Q: What does LDA give for Va_Ni^{×} (site 2 of 3) in Ni8CoFe3 in Cmmm (cell size N_atoms = 24)?
A: The DOS near E_F (about ±0.4 eV) is 0.834 states/eV per atom, the spin polarization near the Fermi level is -58.23 %, the total magnetization of the cell is 30.52 μ_B and the max. atomic spin moment m_s is 3.054 μ_B.

Task: estimate the GGA-PBE result for Pd2GeSi(110) surface in P4/mmm (8.6 Å thick).
Answer: nearest-neighbor distance averaged over all atoms 2.550 Å, slab thickness between the outermost nuclei 6.641 Å and closest atom–atom distance 2.474 Å